{"formula": "FeRhAl₂", "sg": "No. 123", "xc": "DFT-PBEsol", "magnetic moment [μB per atom]": 0.1}
{"formula": "GdTi₄Fe₅", "sg": "No. 123", "xc": "DFT-r2SCAN", "magnetic moment [μB per atom]": 0.2}
{"formula": "Ti₂OSe₂", "sg": "No. 139", "xc": "HSE06+D3", "remark": "the magnetic order is undecided", "magnetic moment [μB per atom]": 0.0}
{"formula": "Pa₂GeS", "sg": "No. 166", "xc": "DFT-r2SCAN", "magnetic moment [μB per atom]": 0.0}
{"formula": "Mg₅SiP₂", "sg": "No. 15", "xc": "DFT-r2SCAN", "magnetic moment [μB per atom]": 0.0}
{"formula": "CaMnHf₂Se₆", "sg": "No. 10", "xc": "DFT-r2SCAN", "magnetic moment [μB per atom]": 0.0}
{"formula": "YMoAlC", "sg": "No. 2", "xc": "DFT-r2SCAN", "magnetic moment [μB per atom]": 0.0}
{"formula": "ScPt2Al4", "sg": "R-3m", "xc": "DFT-r2SCAN", "magnetic moment [μB per atom]": 0.0}
{"formula": "YRhB2O6", "sg": "P21/c", "xc": "DFT-r2SCAN", "magnetic moment [μB per atom]": 0.0}
{"formula": "LaMoS₃", "sg": "No. 62", "xc": "r2SCAN+rVV10", "magnetic moment [μB per atom]": 0.0}
{"formula": "BiHg3Se4Br", "sg": "P63mc", "xc": "r2SCAN+rVV10", "magnetic moment [μB per atom]": 0.0}
{"formula": "Ge₂Bi₅", "sg": "No. 164", "xc": "r2SCAN+rVV10", "magnetic moment [μB per atom]": 0.0}
{"formula": "SiTeO₅", "sg": "No. 14", "xc": "r2SCAN+rVV10", "magnetic moment [μB per atom]": 0.0}
{"formula": "HgBeSe₂", "sg": "No. 160", "xc": "r2SCAN+rVV10", "magnetic moment [μB per atom]": 0.0}
{"formula": "IrV₂O₅", "sg": "No. 1", "xc": "r2SCAN+U", "magnetic moment [μB per atom]": 0.5}
{"formula": "Ca₂RuO₅", "sg": "No. 19", "xc": "DFT-r2SCAN", "remark": "the magnetic order is undecided", "magnetic moment [μB per atom]": 0.2}